First-principles data

Crystal & Symmetry & System & Method & Remark & Vacancy–solute binding energy, positive for attraction [eV] \\
\hline
TiAl3 & No. 139 & vacancy-mediated Zn diffusion, replacing aluminum, with an aluminum-site vacancy as its partner & optB86b-vdW on r²SCAN geometries & not checked against measurements; the host rearranges differently round the pair and the lone vacancy & 0.20 \\
V2AlC & P63/mmc & Si migration by the vacancy mechanism, on Al's site, paired with a vacancy of Al & PBEsol on r²SCAN geometries & not checked against measurements & 0.19 \\
Al3Sc & Pm-3m & Pd migration by the vacancy mechanism, on Al's site, paired with a vacancy of Al & r2SCAN & not checked against measurements & -0.10 \\
Ti2AlC & No. 194 & vacancy-mediated Cu diffusion, replacing aluminum, with an aluminum-site vacancy as its partner & r2SCAN & not checked against measurements & 0.12 \\